DFT results

Task: estimate the DFT-r2SCAN result for a thin film exposing the (111) face of VRu3 (with a thickness of about 9 Å).
Answer: work function φ 4.74 eV

Task: estimate the DFT-PBEsol result for Cr4AlTe8 (001) in F-43m (5.5 Å slab).
Answer: work function φ 4.86 eV

Q: What does rVV10 give for a sheet of PbSnSe2 in R3m (4 layers) (remark: doubtful)?
A: The work function φ is 5.61 eV.

Q: What does r²SCAN+SOC give for the (101) surface of Ir2AuZn3 in P4/mmm (11.6 Å film)?
A: The work function φ is 4.39 eV.

Task: estimate the DFT-r2SCAN result for the (110) surface of Cr3C2 in Cmcm (5.3 Å film).
Answer: work function φ 4.33 eV

Q: What does r²SCAN+SOC give for LaRuIrP2 (100) in P4/nmm (8.4 Å slab)?
A: The work function φ is 3.83 eV.

Q: What does DFT-PBEsol give for Sr2UCu2S5 (010) in C2/m (5.9 Å slab)?
A: The work function φ is 3.51 eV.

Q: What does DFT-PBEsol give for a sheet of NbW4S5Se5 (remark: doubtful)?
A: The work function φ is 5.54 eV.

Q: What does DFT-r2SCAN give for the (010) surface of Y4AlCl5 in C2/m (5.6 Å film)?
A: The work function φ is 3.01 eV.

Q: What does optB86b-vdW give for a (100) film of HfVGa (about 9 Å thick (on the ordered crystal's own axes))?
A: The work function φ is 4.10 eV.

Q: What does DFT-HSE06 give for HfZrMoIr (110) in F-43m (6.9 Å slab)?
A: The work function φ is 4.34 eV.

Q: What does rev-vdW-DF2 give for Pd2Ga2Al (0001) in P-3m1 (10.3 Å slab)?
A: The work function φ is 4.47 eV.